Calculations on the RuBiAs (010) surface (space group #14) (6.4 Å film) with r²SCAN+SOC yield a density of states within about 0.2 eV of the Fermi level of 0.567 states/eV per atom. With SevenNet-l3i5 (machine-learned potential), we obtain for the neutral xenon interstitial (Xeᵢ) in Sr₂IrCu₃Ga₄ (space group #115) (30-atom cell, from the pure elements) a defect formation energy of 4.02 eV. With DFT-PBEsol, we obtain for Mn₃Zn₂Ga₂ (space group #12) (remark: without LO-TO splitting) a top optical phonon of 257 cm⁻¹. With LDA (VWN), we obtain for ordered CdPtSi₀.₅Ge₀.₅ (space group #26) a density of states within about 0.4 eV of the Fermi level of 0.335 states/eV per atom. Calculations on the MgCuAs (101̄0) surface (space group #186) (14.2 Å film) with PET-OMat-S (machine-learned potential) yield a surface energy of 0.97 J/m². With DFT-PBEsol, we obtain for Ca substituting for Y (15-fold site) in Y5Si3 (space group P63/mcm) (5% Ca) a density of states within about 0.4 eV of the Fermi level of 0.675 states/eV per atom. With r²SCAN+D3(BJ), we obtain for Zr2TiPd5 (space group I4/mmm) a calculated band gap of 0.00 eV. With r²SCAN+SOC, we obtain for the Zr₃W₃N₄ (100) surface (space group #5) (15.7 Å film) a density of states within about 0.2 eV of the Fermi level of 0.460 states/eV per atom. With DFT-r2SCAN, we obtain for the Ta₂CoSi₂ (100) surface (space group #12) (4.2 Å film) a mean distance to the nearest neighbour of 2.418 Å, a distance between the film's outermost nuclei of 3.773 Å and a shortest distance between two atoms of 2.181 Å. Calculations on the LaInOSe₂ (110) surface (space group #39) (5.3 Å film) with HISS yield an electron affinity of 3.04 eV. Calculations on Au substituting for Zr in reidite (ZrSiO4) (space group I41/a) (25% Au) with WC yield a net spin moment of the cell of 1 μB and a largest spin moment on one atom of 0.393 μB. With DFT-PBEsol, we obtain for ZrPd₂Si₂ (space group #36) a volume of 15.6 Å³ per atom. With r²SCAN+D3(BJ), we obtain for a substitutional tungsten impurity at the niobium site (W(Nb)) (site 3 of 3) in 4H-niobium diselenide (1 in 12) (remark: doubtful) a lattice constant c of 25.33 Å. With vdW-DF-cx, we obtain for MoPt₃Pd₃ (space group #176) a density of states within about 0.4 eV of the Fermi level of 0.927 states/eV per atom. With SG4, we obtain for a neutral aluminum vacancy (V(Al)) in Y₄Zn₃Al (space group #47) (32-atom cell) a density of states within about 0.4 eV of the Fermi level of 0.861 states/eV per atom. Calculations on a nanosheet of TaPt₂S₂Se₄ (space group #8) (1 layer) with HSE06+D3(BJ) (remark: doubtful) yield a work function of 4.77 eV. Calculations on a substitutional chromium impurity at the nickel site (Cr(Ni)) (4-fold site) in Ni₂Mo₃O₈ (space group #186) (1 in 4) with DFT-PBEsol (remark: doubtful: the moment doesn't fit the electron count, so bands are partly filled on this k-mesh) yield a net spin moment of the cell of 8.755 μB and a largest spin moment on one atom of 2.490 μB. Calculations on a neutral Rh vacancy in RhPdNi2Ge2 (space group P4mm) (24-atom cell) with DFT-HSE06 yield a density of states within about 0.4 eV of the Fermi level of 0.237 states/eV per atom. Calculations on a neutral tungsten vacancy (Vac(W)) (site 2 of 3) in VW₃N₄ (space group #25) (32-atom cell, from the pure elements) with AM05 (remark: doubtful: it includes the strain energy of another functional's geometry) yield a defect formation energy of -1.30 eV. With DFT-HSE06, we obtain for a substitutional mercury impurity at the boron site (Hg(B)) in cubic boron arsenide (1 in 16) (remark: doubtful: it includes the strain energy of another functional's geometry) a substitution energy of 4.01 eV. Calculations on a neutral arsenic vacancy (V(As)) in CsAsH (space group #12) (54-atom cell, from the pure elements) with DFT-HSE06 (remark: doubtful: it includes the strain energy of another functional's geometry) yield a defect formation energy of 2.29 eV. Calculations on a substitutional erbium impurity at the yttrium site (Er(Y)) in Y₂BiO₂ (space group #139) (1 in 10) with DFT-PBEsol yield a lattice constant a of 3.833 Å, a lattice constant c of 13.43 Å, a mean distance from the doped site to its 4 nearest neighbours of 2.234 Å and a change in volume per atom of 0.434 %. With DFT-PBEsol, we obtain for HfTiInN (space group #164) an elastic constant C33 of 269.4 GPa, an elastic constant C44 of 99.81 GPa, a Poisson's ratio (Hill average) of 0.233, a longitudinal speed of sound in a polycrystal of 5.424 km/s, a transverse speed of sound in a polycrystal of 3.201 km/s and an elastic Debye temperature of 425.6 K. With BEEF-vdW, we obtain for a neutral germanium vacancy (V(Ge)) (site 2 of 7) in SnGe₁₃ (space group #44) (28-atom cell, Ge-rich) (remark: doubtful: it includes the strain energy of another functional's geometry) a defect formation energy of 0.98 eV. With CHGNet 0.3.0 (machine-learned potential), we obtain for Cd₃Zn₆Se₃AsTe₅ (space group #1) (close pair) an interaction energy of the pair (negative for attraction) of 0.068 eV. Calculations on the TiAu₂ (101) surface (space group #139) (6.3 Å film) with vdW-DF2 yield a net moment of 0.33 μB per atom. Calculations on Pt5Ag3 (space group Cmmm) with BEEF-vdW yield a density of states within about 0.4 eV of the Fermi level of 0.828 states/eV per atom. With MS0, we obtain for a neutral aluminum vacancy (V(Al)) (site 3 of 9) in ordered In₀.₁Al₀.₉Sb (space group #1) (40-atom cell) a calculated widest gap near the Fermi level of 1.095 eV and a calculated gap between filled and empty levels of 0.000 eV. Calculations on IrRh (space group #59) with v2-sregTM (remark: doubtful) yield a mean Fermi velocity of 4.577 10⁵ m/s. With DFT-HSE06, we obtain for the Na₂ThAs₂ (101̄1) surface (space group #164) (13.7 Å film) an electron affinity of 4.13 eV. With WC, we obtain for Au substituting for Ir (14-fold site) in Zr3Ir4 (space group R-3) (1 in 16) a density of states within about 0.4 eV of the Fermi level of 0.585 states/eV per atom. Calculations on Hf₅In (space group #123) with PET-OMat-S (machine-learned potential) yield an energy of formation of -0.04 eV per atom.